Computed values

At the r²SCAN level, a Pb_{Bi} center in Bi2 O2 Te1 in I4/mmm, No. 139 (1 in 10) shows an energy of substitution of -0.2 eV.

According to PET-OMat-S (machine-learned potential), a Cr_{Si} center in Cr3Si-type Nb3Si (1 in 8) has an energy of substitution of 1.6 eV.

According to MACE-MPA-0 (machine-learned potential), an In_{Sn} center in Ag3 Au7 Sn2 in P2/m, No. 10 (1 in 4) (remark: doubtful) has an energy of substitution of -0.2 eV.

According to DFT-LDA, Pt substituting for Ca (11-fold site) in Ca3SiO in Imma (1 in 18) (remark: doubtful: it includes the strain energy of another functional's geometry) has an energy of substitution of 1.6 eV.

According to DFT-LDA, Sn substituting for Bi (site 1 of 2) in Sc4AsSbBi2 in P2/m (1 in 8) (remark: doubtful: it includes the strain energy of another functional's geometry) has an energy of substitution of 0.8 eV.

According to MACE-MPA-0 (machine-learned potential), a C_{N} center (site 1 of 2) in Hf2 N2 Zr1 in R3m, No. 160 (1 in 14) has an energy of substitution of 1.4 eV.

According to GGA-PBEsol, a Mn_{Cu} center in Au1 Cu1 Mg4 in I422, No. 97 (1 in 4) has an energy of substitution of 1.2 eV.

At the PET-OMat-S (machine-learned potential) level, a Te_{Sb} center in permingeatite (Cu3SbSe4) (1 in 4) shows an energy of substitution of 0.8 eV.

At the DFT-LDA level, P substituting for N (site 2 of 3) in Ga6Al2N3As5 in P1 (1 in 6) (remark: doubtful: it includes the strain energy of another functional's geometry) shows an energy of substitution of 0.7 eV.

At the MS-B86bl level, a Si_{Ga} center in As2 Ga1 In2 Sb1 in P-3m1, No. 164 (1 in 4) (remark: doubtful: it includes the strain energy of another functional's geometry) shows an energy of substitution of 0.5 eV.

According to WC, a Pb_{Si} center (site 1 of 9) in Ge6 Si9 Sn1 in Pm, No. 6 (1 in 18) (remark: doubtful: it includes the strain energy of another functional's geometry) has an energy of substitution of 1.0 eV.

According to vdW-DF2, a Pb_{Ga} center (6-fold site) in Cu2 Ga9 Y3 in C2/m, No. 12 (1 in 18) (remark: doubtful: it includes the strain energy of another functional's geometry) has an energy of substitution of 0.7 eV.

At the MS-PBEl level, Se substituting for P (next to 1 B) in Al2BP2As in P3m1 (1 in 18) (remark: doubtful: it includes the strain energy of another functional's geometry) shows an energy of substitution of 1.1 eV.

At the PET-OMat-S (machine-learned potential) level, a Nb_{Mo} center (6-fold site) in Ge6 Mo9 W1 in C2, No. 5 (1 in 18) shows an energy of substitution of -0.3 eV.

At the MACE-MPA-0 (machine-learned potential) level, Pb substituting for Ga (site 2 of 2) in Ag12Ga3Sn in P4/mmm (1 in 6) (remark: doubtful: it relaxed to a cell whose proportions differ from the given one's by over 8%) shows an energy of substitution of 0.5 eV.

According to GGA-PBEsol, Zn substituting for W in 2H-WTe2 in P63/mmc (1 in 8) (remark: doubtful: it includes the strain energy of another functional's geometry) has an energy of substitution of 2.1 eV.

At the r2SCAN+SOC level, Cu substituting for Ru (site 2 of 3) in La2Ru3CoGa4 in C222 (1 in 9) (remark: doubtful: it includes the strain energy of another functional's geometry) shows an energy of substitution of -0.2 eV.

At the vdW-DF-C09 level, a Ru_{Cu} center in triclinic CuWO4 in P-1, No. 2 (1 in 4) (remark: not the ground state; doubtful: it includes the strain energy of another functional's geometry) shows an energy of substitution of -1.4 eV.

At the AM05 level, a Ga_{Zn} center (site 2 of 3) in Cd2 Mg3 Se8 Zn3 in Pm, No. 6 (1 in 6) (remark: doubtful: it includes the strain energy of another functional's geometry) shows an energy of substitution of 0.7 eV.

According to GGA-PBEsol, Cl substituting for I (site 2 of 2) in EuLaI4 in C2/c (1 in 16) has an energy of substitution of -0.8 eV.

According to rev-vdW-DF2, a Ge_{C} center (site 6 of 6) in C6 Nb1 Si3 Ta2 in P3m1, No. 156 (1 in 24) (remark: doubtful: it includes the strain energy of another functional's geometry) has an energy of substitution of 3.0 eV.

According to GGA-PBEsol, an Ag_{Ru} center (site 1 of 2) in Al6 Co1 Rh2 Ru3 in C2/m, No. 12 (1 in 6) has an energy of substitution of 0.9 eV.

According to r²SCAN, a Co_{Rh} center in Cu2 Rh1 in P-3m1, No. 164 (1 in 9) has an energy of substitution of 0.0 eV.

At the HSE level, a Hf_{Ti} center (site 1 of 2) in C4 Ta1 Ti3 in Cmmm, No. 65 (1 in 12) (remark: doubtful: it includes the strain energy of another functional's geometry) shows an energy of substitution of 0.4 eV.